unsupported 6-cation-layer (001) slab cleaved from ferroelectric o-ZrO$_{2}$ (Pca21), polarization along c, 1×2 surface cell, positive and negative polar surfaces bearing 2 OH⁻ and 2 H⁺ respectively, La-doped (2 on Zr sites, with 1 O vacancy, per 53 Å² cell), dopants in the surface cation layer on the negative side
functional: r²SCAN on r²SCAN+rVV10 geometries
remark: not checked against measurements
E$_{sol}$ (from h-La$_{2}$O$_{3}$, releasing m-ZrO$_{2}$): -0.725 eV per La

freestanding Hf$_{0.5}$Zr$_{0.5}$O$_{2}$ membrane with ($\bar{1}$11) faces and 6 cation layers, derived from the monoclinic P21/c polymorph, Hf and Zr in alternate planes, with 2 H2O taken up on each face, doped with 2 La for Hf and 1 O vacancy per 44 Å² cell, dopants in the second cation layer at the face with the higher vacuum level before doping
functional: r²SCAN+rVV10
remark: not checked against measurements
E$_{sol}$ (from h-La$_{2}$O$_{3}$, releasing m-HfO$_{2}$): 0.814 eV per La